B2 AuZn (Pm-3m)
functional: DFT (r2SCAN)
plasma energy: 9.65 eV
RMS Fermi velocity: 15.6 ×10⁵ m/s
interconnect figure of merit ρλ: 8.28 ×10⁻¹⁶ Ω m²

Mg5Ir (C2/m)
functional: DFT (r2SCAN)
plasma energy: 4.80 eV
RMS Fermi velocity: 7.58 ×10⁵ m/s
interconnect figure of merit ρλ: 17.2 ×10⁻¹⁶ Ω m²
plasma frequency along the direction where it is lowest: 4.03 eV
highest plasma frequency ωp in any direction: 5.51 eV
best-axis ρλ: 13.4 ×10⁻¹⁶ Ω m²

trigonal Y2PdPt3In2 (P3m1)
functional: DFT (r2SCAN)
plasma energy: 4.63 eV
RMS Fermi velocity: 5.34 ×10⁵ m/s
interconnect figure of merit ρλ: 13.6 ×10⁻¹⁶ Ω m²
plasma frequency along the direction where it is lowest: 3.83 eV
highest plasma frequency ωp in any direction: 4.98 eV
best-axis ρλ: 11.9 ×10⁻¹⁶ Ω m²

Co3Zn4 (I4/mmm)
functional: DFT (r2SCAN)
plasma energy: 6.39 eV
RMS Fermi velocity: 7.15 ×10⁵ m/s
interconnect figure of merit ρλ: 10.8 ×10⁻¹⁶ Ω m²
plasma frequency along the direction where it is lowest: 5.94 eV
highest plasma frequency ωp in any direction: 6.60 eV
best-axis ρλ: 9.37 ×10⁻¹⁶ Ω m²

tetragonal NbFePt6 (P4/mmm)
functional: DFT (r2SCAN)
plasma energy: 2.41 eV
RMS Fermi velocity: 2.68 ×10⁵ m/s
interconnect figure of merit ρλ: 25.6 ×10⁻¹⁶ Ω m²
plasma frequency along the direction where it is lowest: 2.31 eV
highest plasma frequency ωp in any direction: 2.61 eV
best-axis ρλ: 21.3 ×10⁻¹⁶ Ω m²

monoclinic Sr4Ga2Si5 (P2/m)
functional: DFT (r2SCAN)
plasma energy: 3.14 eV
RMS Fermi velocity: 5.42 ×10⁵ m/s
interconnect figure of merit ρλ: 29.2 ×10⁻¹⁶ Ω m²
plasma frequency along the direction where it is lowest: 2.88 eV
highest plasma frequency ωp in any direction: 3.46 eV
best-axis ρλ: 26.1 ×10⁻¹⁶ Ω m²

orthorhombic Pt5Al2Ge (Pbam)
functional: DFT (r2SCAN)
plasma energy: 4.19 eV
RMS Fermi velocity: 4.90 ×10⁵ m/s
interconnect figure of merit ρλ: 15.4 ×10⁻¹⁶ Ω m²
plasma frequency along the direction where it is lowest: 3.82 eV
highest plasma frequency ωp in any direction: 4.81 eV
best-axis ρλ: 12.7 ×10⁻¹⁶ Ω m²

BaPdIn6 (P4/mmm)
functional: DFT (r2SCAN)
plasma energy: 5.11 eV
RMS Fermi velocity: 9.42 ×10⁵ m/s
interconnect figure of merit ρλ: 18.2 ×10⁻¹⁶ Ω m²
plasma frequency along the direction where it is lowest: 3.40 eV
highest plasma frequency ωp in any direction: 5.79 eV
best-axis ρλ: 14.3 ×10⁻¹⁶ Ω m²

rhombohedral MgGaAlGe (R3m)
functional: DFT (r2SCAN)
plasma energy: 5.25 eV
RMS Fermi velocity: 10.9 ×10⁵ m/s
interconnect figure of merit ρλ: 20.2 ×10⁻¹⁶ Ω m²
plasma frequency along the direction where it is lowest: 2.83 eV
highest plasma frequency ωp in any direction: 6.10 eV
best-axis ρλ: 15.0 ×10⁻¹⁶ Ω m²

orthorhombic CoIr3 (Imm2)
functional: DFT (r2SCAN)
plasma energy: 6.06 eV
RMS Fermi velocity: 5.20 ×10⁵ m/s
interconnect figure of merit ρλ: 7.47 ×10⁻¹⁶ Ω m²
plasma frequency along the direction where it is lowest: 5.42 eV
highest plasma frequency ωp in any direction: 7.12 eV
best-axis ρλ: 5.97 ×10⁻¹⁶ Ω m²

Ca2ZnGa (Amm2)
functional: DFT (r2SCAN)
plasma energy: 3.81 eV
RMS Fermi velocity: 4.96 ×10⁵ m/s
interconnect figure of merit ρλ: 18.4 ×10⁻¹⁶ Ω m²
plasma frequency along the direction where it is lowest: 2.47 eV
highest plasma frequency ωp in any direction: 5.13 eV
best-axis ρλ: 11.4 ×10⁻¹⁶ Ω m²

orthorhombic BiIn2TeO8 (Cmmm)
functional: DFT (r2SCAN)
plasma energy: 2.56 eV
RMS Fermi velocity: 5.49 ×10⁵ m/s
interconnect figure of merit ρλ: 41.9 ×10⁻¹⁶ Ω m²
plasma frequency along the direction where it is lowest: 0.58 eV
highest plasma frequency ωp in any direction: 4.12 eV
best-axis ρλ: 16.1 ×10⁻¹⁶ Ω m²

rhombohedral Ba2Cr7O14 (R-3m)
functional: r²SCAN+U
plasma energy: 0.28 eV
RMS Fermi velocity: 0.64 ×10⁵ m/s
interconnect figure of merit ρλ: 414 ×10⁻¹⁶ Ω m²
plasma frequency along the direction where it is lowest: 0.04 eV
highest plasma frequency ωp in any direction: 0.34 eV
best-axis ρλ: 278 ×10⁻¹⁶ Ω m²

monoclinic Ba3Ag2Si4 (C2/m)
functional: DFT (r2SCAN)
plasma energy: 2.53 eV
RMS Fermi velocity: 3.55 ×10⁵ m/s
interconnect figure of merit ρλ: 33.0 ×10⁻¹⁶ Ω m²
plasma frequency along the direction where it is lowest: 1.15 eV
highest plasma frequency ωp in any direction: 3.74 eV
best-axis ρλ: 18.5 ×10⁻¹⁶ Ω m²

orthorhombic Ba2Pd3As5 (Ibam)
functional: DFT (r2SCAN)
plasma energy: 2.70 eV
RMS Fermi velocity: 3.66 ×10⁵ m/s
interconnect figure of merit ρλ: 27.0 ×10⁻¹⁶ Ω m²
plasma frequency along the direction where it is lowest: 2.02 eV
highest plasma frequency ωp in any direction: 3.40 eV
best-axis ρλ: 17.9 ×10⁻¹⁶ Ω m²

cubic Sc12Pt6In (Im-3)
functional: DFT (r2SCAN)
plasma energy: 1.40 eV
RMS Fermi velocity: 1.47 ×10⁵ m/s
interconnect figure of merit ρλ: 46.5 ×10⁻¹⁶ Ω m²
spin polarization P of the electric current: -15 %

monoclinic Ti2NbS6 (C2/m)
functional: r²SCAN+rVV10
plasma energy: 2.76 eV
RMS Fermi velocity: 4.09 ×10⁵ m/s
interconnect figure of merit ρλ: 27.8 ×10⁻¹⁶ Ω m²
plasma frequency along the direction where it is lowest: 1.15 eV
highest plasma frequency ωp in any direction: 3.56 eV
best-axis ρλ: 17.9 ×10⁻¹⁶ Ω m²

orthorhombic Zr4PdAu (Cmmm)
functional: DFT (r2SCAN)
plasma energy: 3.68 eV
RMS Fermi velocity: 4.41 ×10⁵ m/s
interconnect figure of merit ρλ: 19.5 ×10⁻¹⁶ Ω m²
plasma frequency along the direction where it is lowest: 3.42 eV
highest plasma frequency ωp in any direction: 3.81 eV
best-axis ρλ: 18.0 ×10⁻¹⁶ Ω m²

hexagonal YCu3Ga2 (P63/mmc)
functional: DFT (r2SCAN)
plasma energy: 5.25 eV
RMS Fermi velocity: 6.46 ×10⁵ m/s
interconnect figure of merit ρλ: 12.3 ×10⁻¹⁶ Ω m²
plasma frequency along the direction where it is lowest: 3.78 eV
highest plasma frequency ωp in any direction: 5.85 eV
best-axis ρλ: 10.2 ×10⁻¹⁶ Ω m²

orthorhombic CaAuGa2 (Cmcm)
functional: DFT (r2SCAN)
plasma energy: 4.97 eV
RMS Fermi velocity: 8.31 ×10⁵ m/s
interconnect figure of merit ρλ: 17.3 ×10⁻¹⁶ Ω m²
plasma frequency along the direction where it is lowest: 4.62 eV
highest plasma frequency ωp in any direction: 5.33 eV
best-axis ρλ: 14.3 ×10⁻¹⁶ Ω m²

monoclinic Rb2KCdF6 (P21/c)
functional: DFT (r2SCAN)
plasma energy: 0.80 eV
RMS Fermi velocity: 0.68 ×10⁵ m/s
interconnect figure of merit ρλ: 54.4 ×10⁻¹⁶ Ω m²
plasma frequency along the direction where it is lowest: 0.78 eV
highest plasma frequency ωp in any direction: 0.83 eV
best-axis ρλ: 52.1 ×10⁻¹⁶ Ω m²

rhombohedral Sc3Hg4Cd (R-3m)
functional: DFT (r2SCAN)
plasma energy: 3.34 eV
RMS Fermi velocity: 4.19 ×10⁵ m/s
interconnect figure of merit ρλ: 19.7 ×10⁻¹⁶ Ω m²
plasma frequency along the direction where it is lowest: 3.05 eV
highest plasma frequency ωp in any direction: 3.85 eV
best-axis ρλ: 15.1 ×10⁻¹⁶ Ω m²

orthorhombic TiTaMo (Cmcm)
functional: DFT (r2SCAN)
plasma energy: 4.95 eV
RMS Fermi velocity: 4.00 ×10⁵ m/s
interconnect figure of merit ρλ: 8.84 ×10⁻¹⁶ Ω m²
plasma frequency along the direction where it is lowest: 3.61 eV
highest plasma frequency ωp in any direction: 5.68 eV
best-axis ρλ: 6.45 ×10⁻¹⁶ Ω m²

tetragonal Y5Pd4Pt (P4/mmm)
functional: DFT (r2SCAN)
plasma energy: 6.01 eV
RMS Fermi velocity: 7.26 ×10⁵ m/s
interconnect figure of merit ρλ: 10.2 ×10⁻¹⁶ Ω m²
plasma frequency along the direction where it is lowest: 5.85 eV
highest plasma frequency ωp in any direction: 6.09 eV
best-axis ρλ: 9.79 ×10⁻¹⁶ Ω m²